Calculated properties

Compound & Symmetry & Case & Theory & Remark & Result \\
\hline
theta-Al₂O₃ & C2/m & vacant Al site neighboring a N-for-O substitution, charge +3, spin 1/2, on the Al site with 4 O at a mean 1.77 Å and the O site with 3 Al at a mean 1.83 Å, about Cs symmetry, nucleus: O with 3 Al at 1.78 to 1.86 Å, 3.75 Å from the atom with the most spin & HSE06 hybrid DFT & - & site-projected net spin of p character (PAW sphere) 0.007 electrons \\
(110) face of Si with one Si–H bond per top-layer atom & - & ordered monolayer of the alkene C14H28 (Si-H* + R-CH=CH2 → Si-CH2CH2R*, R = dodecyl) & BEEF-vdW on rev-vdW-DF2 geometries & this kind of calculation missed its lab check & grafting density that minimizes the energy per molecule (candidates 3.19 and 4.79) 3.19 molecules/nm² \\
SiF₃CH₃* → SiF₂CH₃* + F* on Co/Si-terminated CoSi₂(110) & - & - & harmonic transition-state theory on rev-vdW-DF2 & this method missed its lab check on barriers & 200 °C forward rate constant, log10(k/s⁻¹) 1.2; 300 °C forward rate constant, log10(k/s⁻¹) 3.1; 400 °C forward rate constant, log10(k/s⁻¹) 4.4; common logarithm of the rate constant of the back reaction in s⁻¹ per site, at 300 °C and unit coverages 2.2; log10 of the reaction probability per gas-surface collision at 300 °C -10.1 \\
single Co adatom on a single pseudomorphic layer of Cu on Ru(0001) & - & - & transition-state theory on PBEsol with r²SCAN+rVV10's prefactor & not checked against measurements; the adatom is metastable, as it's lower once it enters or rearranges the surface; functionals disagree on its spin; the added element's arrangement is assumed; the prefactor is assumed, and may be tenfold off & per-path rate constant for adatom exchange with a surface atom at 25 °C 3.7e+10 s⁻¹; per-path rate constant for adatom exchange with a surface atom at 100 °C 8.6e+10 s⁻¹ \\
4H-SiC & - & interstitial F neighboring a Mg-for-Si substitution, 4H polytype, charge +1, spin 1, on the quasi-cubic site of Si, about Cs symmetry, nucleus: F with 1 C at 1.45 Å and 1 Mg at 1.78 Å, part of the defect, 2.53 Å from the atom with the most spin & HSE06 hybrid DFT & - & Voronoi spin population of the atom 0.038 electrons; integrated s spin density inside the atomic PAW sphere 0.001 electrons; site-projected net spin of p character (PAW sphere) 0.027 electrons \\
bare GaAs(110) surface & - & Cl atom (bonded to Cl, and to Ga of the surface) of intact adsorbed Cl2, surface concentration Γ = 0.74 nm⁻² & r²SCAN on r²SCAN+rVV10 geometries & at best metastable, as a reacted form is lower & ground-state partial charge on Cl from Bader analysis -0.24 e \\
α-cristobalite SiO₂(101) slab with single (Q3) silanols at a coverage of 4.9 nm⁻² & - & O atom (in HORu; bonded to H and Ru; accepting an H bond from O) of the adsorbed product of the step O-Ru(C5H5)* + H2O + H2O → O-Ru(OH)* + CpH + H2O (earlier: RuCp2 binds at O-H and loses Cp as CpH), surface concentration Γ = 0.61 nm⁻² & r²SCAN ΔSCF on r²SCAN+rVV10 geometries & not checked against measurements; the product may have lower forms & O 1s binding energy shift relative to O bonded to 2 H in gas-phase H₂O -2.92 eV; initial-state contribution to the O 1s core-level shift relative to O bonded to 2 H in gas-phase H₂O -0.02 eV; screening term in ΔEB(O 1s) relative to O bound to 2 H in H₂O(g) -2.90 eV \\
rock-salt MgO & - & F-for-O substitution neighboring a F-for-O substitution, charge +1, spin 1/2, about D2h symmetry, nucleus: O with 6 Mg at 2.10 Å, 4.77 Å from the atom with the most spin, mean of 2 alike & r²SCAN on HSE06 geometries & this charge is never the stable one; in a test radical the isotropic part was over 25% off the all-electron value & a_iso(¹⁷O) -14.7 MHz; A_dip(¹⁷O) (A∥ = A_iso + 2A_dip) -0.30 MHz \\
SiH₄* + F* → SiH₃* + HF* on Mo(321) (10.8 F/nm² precoverage) & - & lateral cell area: 1.11 nm² & harmonic transition-state theory on rev-vdW-DF2 & this method missed its lab check on clean surfaces' barriers; the layer rearranges into a higher form than its reference, and a lower one may exist; an adsorbed state may be short-lived; it may split as it lands & base-10 logarithm of the per-site forward rate constant in s⁻¹ at 200 °C and unit coverages -1.6; base-10 logarithm of the per-site forward rate constant in s⁻¹ at 300 °C and unit coverages 1.1; base-10 logarithm of the per-site forward rate constant in s⁻¹ at 400 °C and unit coverages 3.0 \\
single interstitial Cr atom in a-Si₃N₄ & - & q = 0 e, averaged over the simulation cells & HSE06 on r²SCAN geometries & not checked against measurements; a learned potential made the glass; the guest binds to a flaw of the glass in some cells; the glass settles at the lowest site, which raises the barrier; a lower path may be missing & activation barrier for moving 10 Å from the ground-state site 3.94 eV \\
gas-phase reaction CoCp2 + Si(OCH3)(OSiH3)3 → Co(CH3O)Cp + Si(OSiH3)3(cyclo[CHCHCHCHCH]) & - & second reactant: a molecular model of a methoxy group; surface modeled: silica & r²SCAN-D4//ωB97X-D3(BJ) & not checked against measurements & ΔH_rxn at 298 K 212.3 kJ/mol \\
monoclinic ZrO₂ & P2₁/c & vacant O site neighboring a Ga-for-Zr substitution, charge 0, spin 1/2, on the O site with 3 Zr at a mean 2.09 Å, about C1 symmetry, nucleus: Zr with 6 O at 2.04 to 2.28 Å, 3.48 Å from the atom with the most spin & HSE06 hybrid DFT & hardly checked against measurements for such a metal; this charge is never the stable one; much of the isotropic part may be the PAW potential's error; the isotropic part is numerically unsure by about 3 MHz; the orbital term is left out, and may be large; the isotropic part lacks core polarization & isotropic hyperfine parameter a for zirconium-91 -43.8 MHz \\
O interstitial near the interfaces of a HfO₂/SiO₂/Si(110) gate stack & - & 0.4 Å deep in the Si from interface 1, upper Si(110) surface facing SiO₂, bonds to 2 Si at charge 0 vs. 2 Si at charge -2 & HSE06 hybrid DFT & one site in one model; shallow levels aren't counted & charge state of lowest formation energy over the whole Si band gap 0.00 e \\
removal of the hexamethyldisilazide ligand from TeH(hmds) in the gas phase, leaving TeH & - & hmds: bis(trimethylsilyl)amido & PBE0-D3(BJ)//ωB97X-D3(BJ) & not checked against measurements & bond cleavage energy at 0 K 2.26 eV \\
HfCl₄⁻ + H₂O channel of dissociative attachment to HfCl₄(OH₂) in the gas phase & - & - & CCSD(T)//ωB97X-D3(BJ) & not checked against measurements & thermochemical onset at 0 K -0.51 eV \\
Zn substituting for Ti at the (113) twin boundary in C54 TiSi2 & - & substituting on the most open Ti site, one solute atom per 0.72 nm², with a the shortest axis and c the longest & r2SCAN meta-GGA & not checked against measurements & segregation energy from substitutional solution in the TiSi₂ bulk (negative when the solute is bound) -1.03 eV \\
bare (110)-oriented tungsten surface & - & surface W atom (bonded to H and 10 W, and to Si of the adsorbate; level with the adsorbate-free surface's top heavy atom; one of 2 alike) beside reacted SiH3Cl (split into SiH3 (on W) and Cl (on W)), surface concentration Γ = 0.88 nm⁻² & r²SCAN on r²SCAN+rVV10 geometries & other products may be lower & ground-state partial charge on W from Bader analysis 0.13 e; Bader atomic charge q(W) in the core-hole final state, hole charge counted -0.51 e; initial-state W 4f7/2 CLS range over like atoms (max − min) 0.07 eV \\
clean GaN(10-10) & - & reaction Si2H6(g) → SiH3* + SiH3* (dissociative adsorption; SiH3 goes to the Ga atom and SiH3 to the N atom) at two bonded surface atoms (bare Ga and bare N), 1.32 nm² cell & r²SCAN+rVV10 & not checked against measurements & ΔE_rxn from the separated reactants to the product -2.86 eV \\
substitutional Ga on the Si site near the interface of SiO₂ on the polar faces of GaN & - & SiO₂/GaN interface #2 (N-polar, (000-1)), 1.3 Å on the amorphous SiO₂ side, bonded to 1N+3O & HISS & one site in one model; involves a charge at which the stack's own anions bond to each other; the same calculation in HSE06 missed its lab check & spacing of the (q/q−1) and (q+1/q) charge transition levels, U_eff = ε(q/q−1) − ε(q+1/q), at q = 0 -1.12 eV \\
β-Si₃N₄(0001) surface with 6.0 NH₂/nm² and 6.0 NH/nm² & - & reaction Ta-N-H* + TaCl5 → Ta-N-TaCl4* + HCl (next cycle's ligand exchange; following N-H* + TaCl5 → N-TaCl4* + HCl and then N-TaCl4* + NH3 → N-TaCl3(NH2)* + HCl and then N-TaCl3(NH2)* + NH3 → N-TaCl2(NH2)2* + HCl and then N-TaCl2(NH2)2* + NH3 → N-TaCl(NH2)3* + HCl and then N-TaCl(NH2)3* + NH3 → N-Ta(NH2)4* + HCl; the grafted Ta is bonded to one NH of the surface), lateral cell size 1.50 nm² & transition-state theory on RPBE//r²SCAN+rVV10 & r2SCAN+rVV10 missed its lab check on barriers; a lower path may exist; the saddle may be that of another motion & log10 k for the surface reaction of the adsorbed reactant (k in s⁻¹, 100 °C) 4.9; log10 k for the surface reaction of the adsorbed reactant (k in s⁻¹, 200 °C) 6.8; log10 k for the surface reaction of the adsorbed reactant (k in s⁻¹, 300 °C) 7.9; log10 k for the surface reaction of the adsorbed reactant (k in s⁻¹, 400 °C) 8.8 \\
non-crystalline SnO₂ & - & one H2O molecule, energetically preferred site in one glass model, centered 1.72 Å from the nearest atom of the unperturbed network, closest approach H–O at 1.38 Å, guest at rest & r²SCAN+rVV10 & a learned potential made the glass; bonds of the glass change; for the intact gas, which may also react with the glass & 7th highest harmonic frequency of the guest (host atoms fixed) 480 cm^-1; 8th highest harmonic frequency of the guest (host atoms fixed) 360 cm^-1; 9th highest harmonic frequency of the guest (host atoms fixed) 270 cm^-1 \\
bare, unpassivated (001) surface of the monoclinic polymorph of HfO₂ & - & surface Hf atom (bonded to 5 O, and to O and C of the adsorbate; 0.8 Å below the adsorbate-free surface's top heavy atom) beside intact adsorbed CO2, surface concentration Γ = 0.95 nm⁻² & r²SCAN ΔSCF on r²SCAN+rVV10 geometries & its lab check passed, but had no case like this; the surface is metastable, as it has a lower form; its calibration, in a metal, may not carry over; less sure for a transition metal in a compound & Hf 4f7/2 core ionization energy (relative to the vacuum level of the surface with no adsorbate, calibrated using one experimental peak) 22.46 eV \\
attack of OH⁻ in water that breaks the Si-Si bond of Si(OSiH₃)(SiH₃)₂-SiH₃ (a model cluster for native-oxide-covered silicon) & - & with 3 extra explicit water molecules and 1 M etchant, via an associative route & ωB97M-V/SMD//B3LYP-D4 & this method missed its lab check & Gibbs free energy of activation ΔG‡ at 25 °C for the greatest climb from the reactants or any previously reached minimum 30.5 kJ/mol; log10 k (Eyring, per bond, k in s⁻¹, 25 °C, 1 M etchant) 7.5; log10 k_Eyring (second order, per bond, k in L mol⁻¹ s⁻¹, dilute limit, 25 °C) 7.5 \\
bismuth-doped Si₃Ge (P-4m2) containing 3.8×10²⁰ cm⁻³ of substitutional Bi_Si (1.04% of that sublattice) & - & ordered alloy, periodic array of neutral dopants, site beside 2 Si and 2 Ge, at the undoped r2SCAN lattice, a competing form, moved to the site beside 4 Si, site symmetry -42m & r2SCAN meta-GGA & not checked against measurements & energy difference from the preferred form (site symmetry mm2) 0.14 eV; ⟨dNN⟩ around Bi 2.624 Å; displacement of the Bi atom from its ideal lattice site 0.00 Å \\
bimolecular gas-phase exchange Mo(CH₂CHCH₂)₄ + SiH₂Cl₂ → Mo(CH₂CHCH₂)₃Cl + SiH₂ClCH₂CHCH₂ & - & - & ωB97X-D3(BJ) & - & ΔS‡(298 K, 1 bar) relative to separated reactants on the singlet surface -159.0 J/(mol K); ΔZPVE from the separated reactants to the singlet TS -0.8 kJ/mol \\
O atom adsorbed on the Al-terminated NiAl(100) surface & - & - & r²SCAN+rVV10//rev-vdW-DF2 & the same calculation in rev-vdW-DF2 missed its lab check & energy of formation from H₂O(g) and H₂(g) -1.84 eV \\
a-Ga-Zn-O (cation ratio Ga:Zn = 1:1) & - & O atom (neighbours Ga at 1.87 Å (which has 4 O), Zn at 1.97 Å (4 O), Zn at 2.05 Å (4 O), Zn at 2.07 Å (4 O)), quenched sample no. 7, free of defects, convolved with a 1 eV broadening function, energies calibrated on the observed peak of ZnO & r²SCAN with a full core hole & not checked against measurements; a learned potential made the glass & absorption cross-section at the only O K-edge peak 1.27 Mb \\
zinc-blende GaP & F-43m & Ga self-interstitial, spin magnetic moments of 0 and 1 μB in charge states +3 and +2, respectively & HISS + one-dimensional multiphonon theory with HSE06 coupling & other routes probably dominate; such values missed their lab check badly, and real capture can be far faster & direct NMP hole capture cross section, 300 K, charge state +2 3.8e-23 cm² \\
alpha-quartz GeO2 & P3121 & interstitial Ni, with the pure elements as reservoirs & r²SCAN with HSE06 band edges & a lower state may be missing; an unsure finite-size correction; not checked against measurements & defect formation energy at mid-gap 0.44 eV; thermodynamically stable charge state at EF = E_VBM + Eg/2 2 e \\
F_O in a-InGaZnO₄ (cooling rate 270 K/ps) & - & on the oxygen site formerly bound to gallium at 1.88 and 2.22 Å and to indium at 2.18 and 2.30 Å & HSE06 hybrid DFT & a learned potential made the glass; not checked against measurements; one site in one model; may include the glass's own relaxation; includes a lasting rearrangement of the glass & (1+/1-) charge transition level below the CBM -0.03 eV \\
bare (0001)-oriented rhenium surface & - & ordered monolayer of the carboxylic acid C9H18O2 (R-COOH → RCOO* + ½ H2, R = octyl), coverage 4.36 molecules nm⁻², 2 per surface cell & rev-vdW-DF2 & not checked against measurements & per-molecule reaction energy ΔEr (from the uncoated surface and gaseous reactant, ΔEr < 0 favorable) -2.07 eV; reaction energy per unit area relative to the uncoated surface and gas-phase molecules (negative = favorable) -9.0 eV/nm²; WF of the uncoated surface 5.28 eV \\
hydroxylated TiO₂ (anatase) (001), 4.7 terminal OH/nm^2 & - & reaction O-H* + GaMe3 → O-GaMe2* + CH4 (first ligand exchange), lateral cell area of 1.28 nm² & transition-state theory on RPBE//r²SCAN+rVV10 & r2SCAN+rVV10 missed its lab check on barriers & log10 of the number of barrier crossings per second per free site from the gas at 1 Torr, 100 °C -7.9; log10 of the number of barrier crossings per second per free site from the gas at 1 Torr, 200 °C -6.4; log10 of the number of barrier crossings per second per free site from the gas at 1 Torr, 300 °C -5.4; log10 of the number of barrier crossings per second per free site from the gas at 1 Torr, 400 °C -4.7 \\